Computed values

| crystal | system | method | remark | result |
|---|---|---|---|---|
| polycrystalline fcc iridium wire with 2 nm of insulating liner | trench twice as deep as wide, 295 K, diffuse (p = 0) walls, grain length equal to conductor width | LAK + a Boltzmann-Landauer line model | not checked against measurements; some of the line model's inputs missed their lab checks; the functionals differ widely on the bulk resistivity | linear resistance (R per unit length) of the line in a 10 nm wide trench 1950 Ω/μm; linear resistance (R per unit length) of the line in a 15 nm wide trench 467 Ω/μm; linear resistance (R per unit length) of the line in a 20 nm wide trench 195 Ω/μm; linear resistance (R per unit length) of the line in a 50 nm wide trench 18.2 Ω/μm |
| polycrystalline CsCl-type RuAl line with an insulating liner 1 nm thick | trench twice as deep as wide, 295 K, diffuse (p = 0) walls, grain length equal to conductor width | r²SCAN + a Boltzmann-Landauer line model | not checked against measurements; some of the line model's inputs missed their lab checks; the grain boundaries' resistance may not be converged; a grain boundary is taken without spin, though a magnetic state lies lower; another form of a grain boundary would change it | linear resistance (R per unit length) of the line in a 8 nm wide trench 4230 Ω/μm; linear resistance (R per unit length) of the line in a 10 nm wide trench 1990 Ω/μm; linear resistance (R per unit length) of the line in a 15 nm wide trench 562 Ω/μm; linear resistance (R per unit length) of the line in a 20 nm wide trench 244 Ω/μm; linear resistance (R per unit length) of the line in a 50 nm wide trench 22.2 Ω/μm; linear resistance (R per unit length) of the line in a 12 nm wide trench 1110 Ω/μm |
| polycrystalline CsCl-type NiAl line with an insulating liner 2 nm thick | trench twice as deep as wide, 295 K, diffuse (p = 0) walls, grain length equal to conductor width | PBEsol + a Boltzmann-Landauer line model | not checked against measurements; some of the line model's inputs missed their lab checks; the grain boundaries' resistance may not be converged; the grain boundaries' resistance may depend on the cell | linear resistance (R per unit length) of the line in a 10 nm wide trench 2410 Ω/μm; linear resistance (R per unit length) of the line in a 15 nm wide trench 552 Ω/μm; linear resistance (R per unit length) of the line in a 20 nm wide trench 222 Ω/μm; linear resistance (R per unit length) of the line in a 50 nm wide trench 18.2 Ω/μm |
| polycrystalline fcc gold wire with 1 nm of insulating liner | trench twice as deep as wide, 295 K, diffuse (p = 0) walls, grain length equal to conductor width | LAK + a Boltzmann-Landauer line model | not checked against measurements; some of the line model's inputs missed their lab checks; the functionals differ widely on the bulk resistivity; the grain boundaries' resistance may not be converged; the grain boundaries' resistance may depend on the cell | linear resistance (R per unit length) of the line in a 8 nm wide trench 2040 Ω/μm; linear resistance (R per unit length) of the line in a 10 nm wide trench 994 Ω/μm; linear resistance (R per unit length) of the line in a 15 nm wide trench 296 Ω/μm; linear resistance (R per unit length) of the line in a 20 nm wide trench 133 Ω/μm; linear resistance (R per unit length) of the line in a 50 nm wide trench 13.4 Ω/μm; linear resistance (R per unit length) of the line in a 12 nm wide trench 569 Ω/μm |
| polycrystalline θ-CuAl2 interconnect line with a 1 nm nonconducting liner | trench twice as deep as wide, 295 K, diffuse (p = 0) walls, grain length equal to conductor width | LAK + a Boltzmann-Landauer line model | not checked against measurements; some of the line model's inputs missed their lab checks; the grain boundaries' resistance may not be converged | linear resistance (R per unit length) of the line in a 8 nm wide trench 3400 Ω/μm; linear resistance (R per unit length) of the line in a 10 nm wide trench 1610 Ω/μm; linear resistance (R per unit length) of the line in a 15 nm wide trench 460 Ω/μm; linear resistance (R per unit length) of the line in a 20 nm wide trench 201 Ω/μm; linear resistance (R per unit length) of the line in a 50 nm wide trench 18.6 Ω/μm; linear resistance (R per unit length) of the line in a 12 nm wide trench 905 Ω/μm |
| polycrystalline fcc rhodium wire with 1 nm of insulating liner | trench twice as deep as wide, 295 K, diffuse (p = 0) walls, grain length equal to conductor width | LAK + a Boltzmann-Landauer line model | not checked against measurements; some of the line model's inputs missed their lab checks; the functionals differ widely on the bulk resistivity | linear resistance (R per unit length) of the line in a 8 nm wide trench 1820 Ω/μm; linear resistance (R per unit length) of the line in a 10 nm wide trench 905 Ω/μm; linear resistance (R per unit length) of the line in a 15 nm wide trench 284 Ω/μm; linear resistance (R per unit length) of the line in a 20 nm wide trench 133 Ω/μm; linear resistance (R per unit length) of the line in a 50 nm wide trench 15.1 Ω/μm; linear resistance (R per unit length) of the line in a 12 nm wide trench 529 Ω/μm |
| polycrystalline bcc Mo interconnect line with a 2 nm nonconducting liner | trench twice as deep as wide, 295 K, diffuse (p = 0) walls, grain length equal to conductor width | LAK + a Boltzmann-Landauer line model | not checked against measurements; some of the line model's inputs missed their lab checks; the grain boundaries' resistance may not be converged | linear resistance (R per unit length) of the line in a 10 nm wide trench 2810 Ω/μm; linear resistance (R per unit length) of the line in a 15 nm wide trench 637 Ω/μm; linear resistance (R per unit length) of the line in a 20 nm wide trench 255 Ω/μm; linear resistance (R per unit length) of the line in a 50 nm wide trench 21.1 Ω/μm |
| polycrystalline C11b MoSi2 interconnect line with a 1 nm nonconducting liner | trench twice as deep as wide, 295 K, diffuse walls, no grain boundaries | LAK + a Boltzmann-Landauer line model | not checked against measurements; some of the line model's inputs missed their lab checks | linear resistance (R per unit length) of the line in a 12 nm wide trench 2880 Ω/μm |
| polycrystalline L12 Al3Sc interconnect line with a 0.5 nm nonconducting liner | trench twice as deep as wide, 295 K, diffuse (p = 0) walls, grain length equal to conductor width | PBEsol + a Boltzmann-Landauer line model | not checked against measurements; some of the line model's inputs missed their lab checks; the grain boundaries' resistance may depend on the cell | linear resistance (R per unit length) of the line in a 8 nm wide trench 4180 Ω/μm; linear resistance (R per unit length) of the line in a 10 nm wide trench 2090 Ω/μm; linear resistance (R per unit length) of the line in a 15 nm wide trench 626 Ω/μm; linear resistance (R per unit length) of the line in a 20 nm wide trench 275 Ω/μm; linear resistance (R per unit length) of the line in a 50 nm wide trench 24.0 Ω/μm |
| polycrystalline CsCl-type RhAl line with an insulating liner 0.5 nm thick | trench twice as deep as wide, 295 K, diffuse (p = 0) walls, grain length equal to conductor width | PBEsol + a Boltzmann-Landauer line model | not checked against measurements; some of the line model's inputs missed their lab checks; the grain boundaries' resistance may not be converged | linear resistance (R per unit length) of the line in a 8 nm wide trench 7330 Ω/μm; linear resistance (R per unit length) of the line in a 10 nm wide trench 3600 Ω/μm; linear resistance (R per unit length) of the line in a 15 nm wide trench 1030 Ω/μm; linear resistance (R per unit length) of the line in a 20 nm wide trench 435 Ω/μm; linear resistance (R per unit length) of the line in a 50 nm wide trench 31.6 Ω/μm |
| polycrystalline C11b WSi2 interconnect line with a 1 nm nonconducting liner | trench twice as deep as wide, 295 K, diffuse walls, grain length three times the conductor's width | PBEsol with spin–orbit coupling + a Boltzmann-Landauer line model | not checked against measurements; some of the line model's inputs missed their lab checks; the grain boundaries' resistance may depend on the cell; the grain boundaries' resistance may not be converged; another form of a grain boundary would change it | linear resistance (R per unit length) of the line in a 12 nm wide trench 4530 Ω/μm |
| polycrystalline hcp Ru interconnect line with a 1 nm nonconducting liner | trench twice as deep as wide, 295 K, diffuse walls, grain length a third of the conductor's width | LAK + a Boltzmann-Landauer line model | not checked against measurements; some of the line model's inputs missed their lab checks; the functionals differ widely on the bulk resistivity; the grain boundaries' resistance may not be converged | linear resistance (R per unit length) of the line in a 12 nm wide trench 1460 Ω/μm |